compound & symmetry & case & method & remark & mean phonon-defect scattering rate at 2 THz (mass perturbation only) [ns⁻¹] & mean phonon-defect scattering rate at 3 THz (mass perturbation only) [ns⁻¹] & mean phonon-defect scattering rate at 4 THz (mass perturbation only) [ns⁻¹] & mean phonon-defect scattering rate at 6 THz (mass perturbation only) [ns⁻¹] & mean phonon-defect scattering rate at 8 THz (mass perturbation only) [ns⁻¹] & mean phonon-defect scattering rate at 12 THz (mass perturbation only) [ns⁻¹] \\
\hline
4H-SiC & P63mc & Pt on Si's site, 4H polytype, hexagonal (h) Si site, charge -1, 3 unpaired electrons, no free-carrier scattering, 1e20 defects/cm³ & PBEsol (partly with r²SCAN force constants) + T-matrix and Boltzmann transport & the same calculation in r2SCAN missed its lab check on dopants that give free carriers; leaves out scattering by the defect's spin or reorientation; from a small supercell, whose images affect the defect strongly & 5.1 & 76 & 790 & 110 & 60 & 67 \\